compound & space group & system & theory & remark & result \\
\hline
CdZnSSe & Pmm2 & +2.4% biaxial strain in the (001) plane, other dimensions held & GGA-PBEsol & - & strain energy per atom 9.674 meV atom⁻¹; average in-plane normal stress (+ tensile, − compressive) 2.896 GPa \\
Al3GaTeSe2S & Pm & - & MS2 & doubtful: it includes the strain energy of another functional's geometry & enthalpy of formation -0.72 eV/atom \\